At the PET-OMAD-S (machine-learned potential) level, BaSrPb (No. 216) shows a V/N of 45.9 Å3/atom.

According to GAM, MgHfAu4Zn2 (No. 123) has a V/N of 18.1 Å3/atom.

At the HSE12s level, SrCu4P2 (R-3m) shows a V/N of 16.1 Å3/atom.

According to rigid-ion Morse (force field), Mg3ZnO4 (No. 123) (uniaxially strained by -1.5% along [100]) has a V/N of 9.3 Å3/atom.

According to DFT-r2SCAN, BaNiF6 (R-3m) (+1% uniaxial strain along [1-100]) has a V/N of 13.5 Å3/atom.

At the DFT-HSE06 level, SbInSe3 (No. 161) shows a V/N of 29.0 Å3/atom.

At the DFT-PBEsol level, Cd3SSe2 (P3m1) shows a V/N of 27.0 Å3/atom.

At the DFT-r2SCAN level, Al2PAs (No. 26) (under 4 GPa pressure) shows a V/N of 20.7 Å3/atom.

According to DFT-r2SCAN, HfPd5 (No. 10) has a V/N of 15.6 Å3/atom.

According to HISS, LuVN2 (No. 194) has a V/N of 10.5 Å3/atom.

According to DFT-PBEsol, Hf3AuCu2 (P4/mmm) has a V/N of 17.2 Å3/atom.

At the HISS level, RuPtGaAl (No. 216) shows a V/N of 13.5 Å3/atom.

At the DFT-r2SCAN level, WNb (No. 11) shows a V/N of 16.8 Å3/atom.

According to SevenNet-l3i5 (machine-learned potential), B4PAsSb2 (I-42m) (+3% biaxial strain in the (001) plane) has a V/N of 15.7 Å3/atom.

At the MACE-MPA-0+D3(BJ) (machine-learned potential) level, BaCaS2 (No. 194) shows a V/N of 27.2 Å3/atom.

According to HSEsol, Hf3ZrN3 (No. 160) has a V/N of 13.1 Å3/atom.